Simulation summary

| compound | system | theory | remark | result |
|---|---|---|---|---|
| Ni(N,N,N',N'-tetramethylethylenediamine)Cl2* + AlCl3* → Ni(N,N,N',N'-tetramethylethylenediamine)Cl* + AlCl4* on Al-terminated Ni2Al3(10-11) | tmeda: tetramethylethylenediamine | RPBE//rev-vdW-DF2 | this method puts whole depositions too far uphill | reaction energy E_rxn, non-interacting separate adsorbates 0.11 eV |
| Si(001)-(2×1):H surface, apart from the reacting sites | reaction PHC(CH3)3* → PH2* + CH2C(CH3)2(g) (β-hydride elimination; the group's β H atom goes to the P atom that bore the alkyl) at the two atoms of one dimer (Si-PHC(CH3)3 and Si-H), slab model with a 2.36 nm² lateral cell | r2SCAN+rVV10 | not checked against measurements | energy of reaction to the separated products 1.18 eV; energy change of reaction up to the adsorbed products 0.90 eV; E_des of the gaseous product 0.28 eV |
| H loss from adsorbed Mo(NH3)(PF3)4 to give Mo(NH2)(PF3)4* and H* on β-Mo2N(001) with Mo/N termination | - | RPBE//rev-vdW-DF2 | this method puts whole depositions too far uphill | reaction energy E_rxn, non-interacting separate adsorbates -0.99 eV |
| a-SiCN:H (21 at.% H, Si46N32C26H28) | reaction Si-C + H2 → Si-H + H-C of one molecule with one Si-C bond, for one representative 1.91 Å Si–C bond, attacked Si coordinated by 2 N and 2 C, leaving C by 1 H and 3 Si, at 97°, 112° and 127° to the breaking bond | r2SCAN on r2SCAN+rVV10 geometries | the same calculation in r2SCAN+rVV10 missed its lab check on reaction energies; the glass is a bond-switching model; this glass's gap and easiest reactions may be those of defects | reaction energy ΔE referenced to the isolated molecule and the bare glass, negative if favorable 1.79 eV |
| formation of one Al adatom and one surface-bound acac ligand from Al(acac) adsorbed on Pt(111) | acac: acetylacetonate | r2SCAN+rVV10//rev-vdW-DF2 | this method puts whole depositions too far uphill | reaction energy E_rxn, non-interacting separate adsorbates 2.04 eV |
| HCl* decomposition into Cl* + H* on aluminum/cobalt-terminated CoAl(110) with 7.7 Cl per nm² already adsorbed | slab area 0.91 × 10⁻¹⁴ cm² per cell | optB88-vdW//rev-vdW-DF2 | not checked against measurements | reaction energy E_rxn, non-interacting separate adsorbates -1.18 eV |
| amorphous phase of Nb2O5 | reaction Nb-O + HBr → Nb-Br + H-O of one molecule with one Nb-O bond, one representative site, d(Nb–O) = 2.01 Å, ∠Nb–O–Nb = 141°, attacked Nb bound to 5 O, leaving O to 2 Nb | r2SCAN+rVV10 | this method missed its lab check on reaction energies; a learned potential made the glass; other bonds change too; the search is unsure in glasses with a metal; the molecule splits at another bond first; the attacked bond doesn't fully break | reaction energy ΔE referenced to the isolated molecule and the bare glass, negative if favorable -0.17 eV |
| decomposition of adsorbed CH3OH to adsorbed CH3 and adsorbed OH on Mo(110) with 5.3 preadsorbed Cl atoms per nm² | slab area 1.12 × 10⁻¹⁴ cm² per cell | optB88-vdW//rev-vdW-DF2 | not checked against measurements; the layer rearranges into a higher form than its reference, and a lower one may exist | reaction energy E_rxn, non-interacting separate adsorbates -1.15 eV |